Q: What does MACE-MPA-0 (machine-learned potential) give for the V_Ca[0] defect in hexagonal Ca3InN3 [P63/m] (28-atom cell, from the pure elements)?
A: The E_f is 3.47 eV.

Task: estimate the HSE06 result for the V_Ti[0] defect in monoclinic Ti4RhBi2 [C2/c] (28-atom cell, from the pure elements) (remark: doubtful: it includes the strain energy of another functional's geometry).
Answer: E_f 1.85 eV

Task: estimate the r2SCAN+rVV10 result for the V_S[0] defect (site 4 of 4) in rhombohedral Mg3Pb4S7 [R-3m] (42-atom cell, from the pure elements) (remark: doubtful: it includes the strain energy of another functional's geometry).
Answer: E_f 3.96 eV

Task: estimate the revTPSS result for a neutral Sb interstitial in SnSb11 [P3m1] (48-atom cell, Sb-rich) (remark: doubtful: it includes the strain energy of another functional's geometry).
Answer: E_f 1.81 eV

Q: What does SevenNet-0 (machine-learned potential) give for a neutral Zn vacancy in ZnCN2 [R-3m] (32-atom cell, from the pure elements)?
A: The E_f is 3.09 eV.

Task: estimate the rev-vdW-DF2 result for the V_Ga[0] defect in tetragonal ordered Sc3In0.5Ga0.5 [P4/mmm] (32-atom cell, from the pure elements) (remark: doubtful: it includes the strain energy of another functional's geometry).
Answer: E_f 3.67 eV

Q: What does r2SCAN give for the V_Mo[0] defect in tetragonal NbW3Mo2 [P4/mmm] (24-atom cell, from the pure elements)?
A: The E_f is 3.75 eV.

Task: estimate the SG4 result for the V_Si[0] defect in orthorhombic Sc2Zn3Si [Fmmm] (36-atom cell, from the pure elements) (remark: doubtful: it includes the strain energy of another functional's geometry).
Answer: E_f 2.58 eV

Q: What does PBEsol give for the Al_Se[0] defect (site 2 of 2) in orthorhombic CaAl2Se4 [Cccm] (28-atom cell, from the pure elements)?
A: The E_f is 4.52 eV.

Task: estimate the PBEsol result for the V_Nb[0] defect in monoclinic Hf3Zr3Nb2N8 [C2/m] (48-atom cell, from the pure elements) (remark: doubtful: it relaxed to a cell whose proportions differ from the given one's by over 8%).
Answer: E_f 1.23 eV

Q: What does PBEsol give for a neutral S vacancy (8-fold site) in Cu4TlS3 [P4/mmm] (32-atom cell, from the pure elements)?
A: The E_f is 2.14 eV.

Q: What does PBEsol give for the Si_i[0] defect in cubic barium disilicide (24-atom cell, Si-rich)?
A: The E_f is 2.38 eV.

Task: estimate the PBEsol result for the V_Ba[0] defect (11-fold site) in monoclinic barium thiosilicate [P21/m] (28-atom cell, from the pure elements) (remark: doubtful).
Answer: E_f 7.47 eV

Task: estimate the HSE06 result for the V_H[0] defect in antiperovskite Na3TeH (40-atom cell, from the pure elements) (remark: doubtful: it includes the strain energy of another functional's geometry).
Answer: E_f 1.15 eV

Q: What does r2SCAN give for the V_Cu[0] defect (site 2 of 3) in orthorhombic InCu3Ga4O8 [Pmm2] (32-atom cell, from the pure elements)?
A: The E_f is 0.50 eV.

Q: What does r2SCAN give for a neutral Pd-on-S antisite (next to 1 Ag and 3 V) in V2PdAgS4 [P-3m1] (32-atom cell, from the pure elements)?
A: The E_f is 3.27 eV.